We ran DFT-r2SCAN on Ba3Au3Ag2 [P21/m] and found that its lattice constant a is 4.801 angstrom, its lattice constant b is 16.88 angstrom and its c lattice constant is 6.418 angstrom.